Simulation summary

Within HSE06 on r2SCAN+rVV10 geometries, HfS2 (P-3m1) with Ta on 11.1% of the Hf sites (1.7×10²¹ cm⁻³) (bulk layered crystal, periodic array of neutral dopants, at the undoped r2SCAN+rVV10 lattice, no spin-orbit coupling) (remark: not checked against measurements; its carriers are neither clearly free nor bound) is found to have a centroid of the third-lowest spin-majority Ta d resonance in the CB relative to E_VBM of 3.74 eV, a bottom of the third-lowest majority-spin Ta d level in the conduction band (above the valence band edge) of 3.73 eV, a top of the third-lowest majority-spin Ta d level in the conduction band (above the valence band edge) of 3.74 eV, an occupancy of the third-lowest spin-majority Ta-derived d level within the CB of 0.0 % and a share on Ta of the third-lowest majority-spin Ta d level in the conduction band of 30 %.